| Formula | Space group | Case | Theory | Result |
|---|---|---|---|---|
| Sb3AsTe6 | Cm | - | r2SCAN+D4 | net magnetization 0.00 μ_B/atom |
| Li14MgAu | Amm2 | - | r2SCAN+rVV10 | formation enthalpy -0.08 eV/atom |
| orthorhombic Hf4SiN2 | Cmcm | neutral point defect V_N, N-rich chemical potentials | r2SCAN | defect formation enthalpy ΔH_f 3.73 eV |
| orthorhombic PbGaO4B | Pnma | - | DD-r2SCANH with spin-orbit coupling | bandgap difference (lowest direct − fundamental, DD-r2SCANH) 0.07 eV |